{"compound": "the reaction AlH(CH3)Br* → AlHBr* + CH3* on Al/Sc-terminated Al3Sc(111)", "method": "optB88-vdW//rev-vdW-DF2", "remark": "the same calculation in rev-vdW-DF2 missed its lab check", "activation barrier from the adsorbed reactant [eV]": 0.77, "energy of the transition state relative to the gas-phase reactant [eV]": -1.01}
{"compound": "w-ZnO:Sr with Sr at 4.17% of cation sites", "system": "stress-free, one quasi-random Zn46Sr2O48 cell, uniform polarization reversal through the layered hexagonal structure", "method": "r²SCAN+rVV10", "remark": "not checked against measurements", "switching barrier [meV per formula unit]": 116.2, "energy of the reversed state relative to the start, with the dopants left in place [meV per formula unit]": 0.0, "spontaneous polarization (half the charge switched along c) [μC/cm²]": 83.2}
{"compound": "wurtzite CoO(0001) with 5.7 bridging OH per nm² (a model of cobalt's native oxide)", "system": "butylphosphonic acid adsorbed, 1.40 nm² cell", "method": "r²SCAN+rVV10", "shortest distance from the molecule's O to the surface's Co [Å]": 2.18, "shortest distance from the molecule's H to the surface's O [Å]": 1.42, "shortest distance from the molecule's O to the surface's H [Å]": 2.20, "elongation of the molecule's most stretched O-H bond on adsorption [%]": 12, "net Bader charge of the adsorbed molecule [e]": -0.08}
{"compound": "the reaction SiHOH* → OH* + SiH* on Mo(110)", "method": "RPBE//rev-vdW-DF2", "activation barrier from the adsorbed reactant [eV]": 0.89}
{"compound": "reorganized amorphous SiO2 surface with fluorine after HF adsorption to a coverage of 4.1 nm⁻²", "system": "removal of one surface atom as H2O(g), 1.45 nm² cell", "method": "r²SCAN+rVV10", "remark": "not checked against measurements; a rebuilt layer, which a real surface needn't reach; an upper bound; one patch of a glass that a learned potential made", "removal energy (at the easiest site found, with any ligands taken from the surface) [eV]": 0.72}
{"compound": "Ti2Ag", "space_group": "I4/mmm", "system": "r2SCAN structure", "method": "r2SCAN", "mean Fermi velocity [×10⁵ m/s]": 4.68}
{"compound": "IGZO (InGaZnO4)", "space_group": "P2/m, No. 10", "system": "Ga-on-Zn antisite defect, Ga and Zn ordered in rows, charge +1, atom: Zn with 5 O at 1.95 to 2.42 Å, 3.3 Å from the defect", "method": "HSE06 ΔSCF on r²SCAN geometries", "remark": "such values missed their lab check, which had only other elements", "core-level Zn 2p binding-energy shift (relative to the perfect crystal) [eV]": 0.46}
{"compound": "SrF2(111)", "system": "reaction Sr* + 2 F* + 2 H2(g) → Sr vacancy + SrH2(g) + 2 HF(g) at a top Sr atom (originally bonded to 7 F), 1.29 nm² cell", "method": "HSE06-D3(BJ)//r²SCAN+rVV10", "remark": "r2SCAN+rVV10 missed its lab check on which materials etch", "overall reaction energy per atom removed [eV]": 10.97}
{"compound": "reaction NiCp(NO)* → Ni(cyclo[CCHCHCHCH])(NO)* + H* on Al/Ni-terminated NiAl(110)", "method": "optB88-vdW//rev-vdW-DF2", "remark": "this method puts whole depositions too far uphill", "reaction energy (each species adsorbed separately) [eV]": 0.72}
{"compound": "gaseous Mo(iPrCp)2H⁺", "system": "singlet, rearranged, cation of: hydridobis(isopropylcyclopentadienyl)molybdenum", "method": "r²SCAN-D4//ωB97X-D3(BJ)", "remark": "a ground state's spin is unsure", "electronic energy of the triplet relative to the singlet [eV]": 0.00}
{"compound": "free-standing (-111) slab of monoclinic (P21/c) HfO2 with 6 cation layers", "system": "bare, doped with 2 Lu for Hf and 1 O vacancy per 44 Å² cell, dopants in the middle layers", "method": "r²SCAN on r²SCAN+rVV10 geometries", "remark": "not checked against measurements", "solution energy (taking up bixbyite Lu2O3 and giving off monoclinic HfO2) [eV per Lu]": 0.748, "magnitude of the change on doping in the vacuum-level step [eV]": 0.11}
{"compound": "(111) surface of rhodium carrying 1.0 Cl per nm² on the terrace", "system": "etch step *RhCl2 + *Cl → RhCl3(g) (the Rh is an adatom, and takes Cl from the terrace), 0.99 nm² cell", "method": "RPBE//r²SCAN+rVV10", "remark": "not checked against measurements; its electronic state is in doubt; r2SCAN+rVV10's magnetism here may be an artefact", "reaction energy (to the adsorbed products, before desorption) [eV]": 0.36, "reaction energy (to the adsorbed product in its lowest form found) [eV]": 0.29}